Σ3 (111) symmetric tilt grain boundary about the [1-10] axis in CsCl-type RuAl, with Mg substituting for Ru, 3.24 solute atoms/nm² / DFT (r2SCAN) / nearest-neighbour Mg–Al spacing (minimum) 2.66 Å / nearest-neighbour Mg–Ru spacing (minimum) 2.83 Å / net atomic charge of the Mg solute from Bader analysis 1.59 e / Δδn (normal expansion, relative to clean GB) 0.11 Å